compound; space group; case; theory; remark; result
MgZnSe₂; P4̄m2, tetragonal; W replacing Zn, ordered phase of the alloy; HSE; "spin-orbit coupling matters here, and is left out; less sure for a partly filled d or f shell; the host's gap may be too narrow"; "charge-state transition level (2+/+) referenced to the VBM 1.32 eV; charge-state transition level (2+/+) under the CBM 1.62 eV; charge-state transition level (+/0) referenced to the VBM 2.07 eV; charge-state transition level (+/0) under the CBM 0.87 eV; charge-state transition level (0/-) referenced to the VBM 2.79 eV; charge-state transition level (0/-) under the CBM 0.15 eV"
Pd at the Σ3 (112)[1-10] symmetric tilt grain boundary in fcc Rh; -; substituting on the most compressed Rh site, one solute atom per 0.71 nm²; r²SCAN; this method missed its lab check; impurity segregation energy with respect to the substitutional position in bulk Rh (negative = attractive) 0.02 eV
zincblende SiGe; -; interstitial Co atom, an ordered alloy, charge 0, spin 3/2, about Td symmetry, nucleus: Ge with 4 Si at 2.40 to 2.41 Å, 4.86 Å from the atom with the most spin, mean of 4 alike; HSE; -; "integrated spin magnetization in the atom's Voronoi volume 0.017 electrons; s-orbital spin population in the atom's PAW sphere 0.008 electrons; Np↑ − Np↓ in the atom's PAW sphere 0.004 electrons"
SrO-terminated tetragonal SrTiO₃(001), initially clean, with 9.9 HF nm⁻² adsorbed; -; 1.21 nm² surface cell; r²SCAN+rVV10; "a rebuilt layer, which a real surface needn't reach; from a provisional projection"; "average H–O ICOHP of added H bonded to 1 O -9.13 eV; average covalent bond order ICOBI between H and O for newly added H bonded to 1 O 0.74"
Zr(CH₃)I₃* splitting into ZrI₃* and CH₃* on the (110) facet of D0₂₃-ZrAl₃, Al-terminated; -; -; harmonic transition-state theory on r²SCAN+rVV10//rev-vdW-DF2; the same calculation in rev-vdW-DF2 missed its lab check on barriers; "200 °C forward rate constant, log10(k/s⁻¹) 5.4; 300 °C forward rate constant, log10(k/s⁻¹) 6.8; 400 °C forward rate constant, log10(k/s⁻¹) 7.8; log10 of the reverse rate coefficient in s⁻¹ per surface site at 300 °C, for unit coverages of the reacting species 8.7"
GaN; P63mc; F on N's site at the threading screw (c-type) dislocation, Burgers vector [0001], line along [0001], lowest core structure found, one defect per 10.4 Å of line; HSE06 on r²SCAN geometries; the same calculation in r2SCAN missed its lab check in Si; "defect–dislocation binding energy at EF = EV + 1.36 eV, positive for attraction 2.34 eV; defect–dislocation binding energy at EF = EV + 3.07 eV, positive for attraction 4.34 eV"
alpha-aluminum(III) oxide; -; Ag replacing Al, charge +1, spin 1/2, about C1 symmetry, nucleus: O with 3 Al at 1.91 to 2.06 Å and 1 Ag at 2.00 Å, 2.0 Å from the atom with the most spin; HSE; -; Np↑ − Np↓ in the atom's PAW sphere 0.032 electrons
O_i point defect near the interface of a-HfO₂ on a-SiO₂; -; 3.4 Å from interface 2 in a-HfO₂, bonded to 2 O for q = +2 and to 4 Hf for q = -2; HSE; "one site in one model; its depth differs with its charge; this method missed its lab check"; A_iso(17O) of the atom with the highest spin population, q = +1 -49.6 MHz
metathesis reaction WOF₄ + SiCl₄ → WOClF₃ + SiCl₃F in the gas phase; -; -; ωB97X-D3(BJ); -; "length of the newly formed W–Cl bond in the first product 2.27 angstrom; MBO of the newly formed W–Cl bond in product 1 1.13; first product's Hirshfeld charge on tungsten 0.92 e; Si-F distance (new bond, second product) 1.58 angstrom; Si-F Mayer BO (bond formed, product 2) 1.18; Hirshfeld charge of the silicon atom in the second product 0.42 e"
gas-phase protolysis Cu(P(CH3)3)Cp + HCl → Cu(P(CH3)3)Cl + CpH; -; -; ωB97M-V//ωB97X-D3(BJ); this method missed its lab check on transition metals' reaction enthalpies; "ΔrH(298 K) -50.5 kJ/mol; Gibbs free energy of reaction at 100 °C and 1 bar -57.2 kJ/mol; Gibbs free energy of reaction at 200 °C and 1 bar -59.1 kJ/mol; Gibbs free energy of reaction at 300 °C and 1 bar -60.9 kJ/mol; Gibbs free energy of reaction at 400 °C and 1 bar -62.5 kJ/mol"
tetragonal germanium(IV) oxide; -; defect pair of Al replacing Ge and an O monovacancy, charge 0, spin 1/2, about C2v symmetry, nucleus: Al with 5 O at 1.77 to 1.86 Å, part of the defect, 3.72 Å from the atom with the most spin; DD-PBE0 on HSE06 geometries; this charge is never the stable one; "aluminum-27 nuclear quadrupole coupling eQV_zz/h 5.87 MHz; integrated spin magnetization in the atom's Voronoi volume 0.035 electrons"
3C-SiC; F-43m; interstitial N, charge +1, 2 unpaired electrons; HSE06 (partly with r²SCAN force constants) + T-matrix; "not checked against measurements; the defect's scattering is probably a little low; a charged defect's resonance can depend on the cell's size; leaves out scattering by the defect's spin or reorientation; from a small supercell, whose images affect the defect strongly"; lowest phonon scattering resonance frequency (sharp or broad) from phase-shift analysis 6.2 THz
bare GaAs(110); -; "surface As atom (bonded to 3 Ga, and to Hf of the adsorbate; 0.1 Å below the adsorbate-free surface's top heavy atom) beside intact adsorbed Hf(NMe2)4, coverage 0.74 per nm²"; HSE06 ΔSCF on r²SCAN+rVV10 geometries; "its lab check passed, but had no case like this; its calibration, in a metal, may not carry over"; As 3d5/2 BE (vs. E_vac of the adsorbate-free surface, one-point calibration to experiment) 45.39 eV
α-cristobalite SiO₂(101) surface with 4.9 single silanol groups per nm²; -; "band of the Ru-O stretch of OH bonded to Ru (mixed with the Ru-O stretch of O bonded to Ru and Si; one mode per cell) at the reacting site after the step O-Ru(C5H5)* + H2O + H2O → O-Ru(OH)* + CpH + H2O (earlier: RuCp2 binds at O-H and loses Cp as CpH), cell area 1.6 nm²"; GGA-PBEsol; "such values missed their lab check in r2SCAN+rVV10; the product may have lower forms; less sure, as it couples to atoms that were held"; harmonic vibrational frequency 612 cm^-1
the aqueous cleavage of the Ge-Ge bond of GeH(GeH3)2-GeH3 (a cluster model of germanium) by HF with H3O⁺; -; 3 further explicit waters, etchant at 1 mol/L, its parts already together, dissociative path; LC-ωPBE-D3(BJ)/SMD//B3LYP-D4; "this method missed its lab check; the change with temperature is unreliable; ωB97M-V's barriers for Ge and SiGe are far above those from measured etch rates"; log10 of the per-bond transition state theory rate in s⁻¹ at 80 °C with 1 M preformed etchant complex -14.4
amorphous indium zinc oxide with an atomic In:Zn ratio of 1:2; -; "Zn atom (bonded to 5 O; 3.87 Å from the defect) at an O vacancy holding one H (charge +1; as H on metal; the missing O was bonded to 4 Zn; nearest metals Zn at 1.8 Å, Zn at 1.8 Å, Zn at 2.0 Å, Zn at 2.4 Å and Zn at 3.1 Å)"; LAK on r²SCAN geometries; "such values missed their lab check; a learned potential made the glass"; zinc-67 quadrupolar coupling C_Q -12.0 MHz